When Ti3P2S3 (space group P-62m) (-1% biaxial strain in the (0001) plane) is calculated with DFT-PBE, the volume per atom is 17 Å^3/atom.
When ordered W0.5Mo0.5Se0.5Te1.5 (space group P3m1) (-0.75% (0001) biaxial strain) is calculated with rev-vdW-DF2, the volume per atom is 24 Å^3/atom.